First-principles data

crystal	space group	method	calculated energy gap [eV]
tetragonal Hf₂O₈SnTi	I4̄2m, No. 121	WC	1.88